With HISS, we obtain for an O vacancy with 2 N in place of 2 O beside it near the interface of amorphous Al2O3 on bixbyite In2O3(001) (0.0 Å from interface 1, on the bixbyite In2O3 side) (remark: one site in one model; includes a wider rearrangement of the stack; the same calculation in HSE06 missed its lab check) a charge-transition level (+4/+3) above the valence band edge of bixbyite In2O3 of 3.32 eV.